Computed values

## tetragonal BiTeU(101) surface (P4/nmm), thickness t = 7.8 Å
PBEsol results
average nearest-neighbor distance: 3.068 Å
film thickness t from the outermost nuclear positions: 6.779 Å
minimum distance between any two atoms: 3.046 Å

## monoclinic AsCuFr(010) surface (C2/m), thickness t = 4.1 Å
r2SCAN results
average nearest-neighbor distance: 2.710 Å
film thickness t from the outermost nuclear positions: 2.948 Å
minimum distance between any two atoms: 2.261 Å

## Co2PtPd (P4/nmm), (100) surface, 4.0 Å film
PBEsol results
average nearest-neighbor distance: 2.414 Å
film thickness t from the outermost nuclear positions: 3.476 Å
minimum distance between any two atoms: 2.052 Å

## LiCaGaF6 (P312), (11-20) surface, 5.1 Å film
HSE06 results
average nearest-neighbor distance: 1.844 Å
film thickness t from the outermost nuclear positions: 4.736 Å
minimum distance between any two atoms: 1.739 Å

## monoclinic Ge4Pt2Rh(010) surface (C2/m), thickness t = 8.4 Å
r2SCAN results
average nearest-neighbor distance: 2.435 Å
film thickness t from the outermost nuclear positions: 6.840 Å
minimum distance between any two atoms: 2.377 Å

## tetragonal Cu2RhTi(100) surface (I4/mmm), thickness t = 5.3 Å
r2SCAN results
average nearest-neighbor distance: 2.483 Å
film thickness t from the outermost nuclear positions: 3.536 Å
minimum distance between any two atoms: 2.454 Å

## monoclinic Hf3PtSe8 (C2/m), isolated sheet, 1 ML
HSE06+D3 results
average nearest-neighbor distance: 2.604 Å
separation of the outermost nuclei along the surface normal: 3.260 Å
a-axis length: 3.732 Å
unit cell dimension b: 12.57 Å

## rhombohedral CaIrLa2(11-20) surface (R-3m), thickness t = 8.3 Å
PBEsol results
average nearest-neighbor distance: 2.982 Å
film thickness t from the outermost nuclear positions: 6.104 Å
minimum distance between any two atoms: 2.695 Å

## cubic Cr(311) surface (Im-3m), thickness t = 6.4 Å
PBEsol results
average nearest-neighbor distance: 2.240 Å
film thickness t from the outermost nuclear positions: 5.461 Å
minimum distance between any two atoms: 2.131 Å

## tetragonal F4LiLu(101) surface (I41/a), thickness t = 9.2 Å
HSE06 results
average nearest-neighbor distance: 1.952 Å
film thickness t from the outermost nuclear positions: 8.832 Å
minimum distance between any two atoms: 1.816 Å

## monoclinic CdO6Sr2Te(010) surface (C2/m), thickness t = 11.5 Å
HSE06 results
average nearest-neighbor distance: 2.062 Å
film thickness t from the outermost nuclear positions: 10.90 Å
minimum distance between any two atoms: 1.846 Å

## monoclinic Ge4NbW(110) surface (C2/m), thickness t = 12.4 Å
r2SCAN results
average nearest-neighbor distance: 2.663 Å
film thickness t from the outermost nuclear positions: 11.30 Å
minimum distance between any two atoms: 2.621 Å

## orthorhombic Al2Si2Sr3(010) surface (Immm), thickness t = 7.1 Å
r2SCAN results
average nearest-neighbor distance: 2.825 Å
film thickness t from the outermost nuclear positions: 5.363 Å
minimum distance between any two atoms: 2.471 Å

## rhombohedral As, isolated sheet, layer count 3
r²SCAN+D3(BJ) results
average nearest-neighbor distance: 2.492 Å
average spacing between adjacent layers: 3.911 Å

## orthorhombic Br5Fr4Rb(010) surface (Immm), thickness t = 10.9 Å
HSE06 results
average nearest-neighbor distance: 3.637 Å
film thickness t from the outermost nuclear positions: 7.426 Å
minimum distance between any two atoms: 3.505 Å

## tetragonal ordered Sc0.2In0.8N(100) surface (I4/m), thickness t = 7.3 Å
r2SCAN results
average nearest-neighbor distance: 2.175 Å
film thickness t from the outermost nuclear positions: 7.583 Å
minimum distance between any two atoms: 2.100 Å